Q: What does r²SCAN with hybrid band edges give for the interface between a-Al₂O₃ and Ge (remark: a learned potential made the glass; this method failed its lab check)?
A: The conduction-band offset ΔE_c (barrier for electrons) is 2.698 eV and the valence-band offset ΔE_v (barrier for holes) is 3.934 eV.
In the lab, the interface of Ge with Al2O3 shows a conduction band offset of 2.1 eV (Al2O3's edge is the higher, film, ALD oxide, threshold extrapolated to zero field, Ge gap subtracted, internal photoemission).

Q: What does r²SCAN with hybrid band edges give for the interface between a-Zr₀.₇Sr₀.₃O₁.₇ and 4H-SiC (remark: a learned potential made the glass; this method failed a lab check: barrier for electrons)?
A: The conduction-band offset ΔE_c (barrier for electrons) is 0.515 eV.